DFT results

| compound | symmetry | case | method | electronic density of states near the Fermi level (within about 0.2 eV) [states/eV per atom] | elastic strain energy [meV/atom] | tension-positive uniaxial stress [GPa] |
|---|---|---|---|---|---|---|
| monoclinic HfTiMo2C4 | C2/m, no. 12 | -3% axial strain in the [010] direction | GGA-PBE | 0.277 | 15.07 | -15.32 |